Computed values

ordered MnSe0.25Te0.75 in P4mm, No. 99
functional: vdW-DF-cx
remark: not the ground state
net spin moment: 0.76 μB per atom

FeCoNi2B4 in Pmm2, Pmm2 order with 20% unlike pairs
functional: PBE
net spin moment: 0.17 μB per atom

Al4 Co15 Ta1 in P4/mmm, No. 123
functional: PBE
net spin moment: 0.87 μB per atom

Mn1 O6 Sr2 Ti1 in P4/mmm, No. 123, [100] axis strained uniaxially by +2%
functional: PBEsol
remark: not the ground state
net spin moment: 0.30 μB per atom

rutile-type chromium dioxide
functional: PBEsol
net spin moment: 0.67 μB per atom
experimental value: saturation moment per atom 0.677 μB

Bi1 Ni1 Re1 in F-43m, No. 216
functional: PBEsol
net spin moment: 0.92 μB per atom

BaSrRu2O6 in Amm2, +0.75% biaxial strain in the (100) plane
functional: PBE
net spin moment: 0.13 μB per atom

bismuth ferrite in R3m, No. 160, at 2.5 gigapascals
functional: PBE
remark: doubtful
net spin moment: 0.54 μB per atom
experimental value: BiFeO3 (perovskite): saturation moment per atom 0.01 μB (in a saturating field, 5 K, weak ferromagnetism of canted antiferromagnet, epitaxial film, SQUID magnetometry)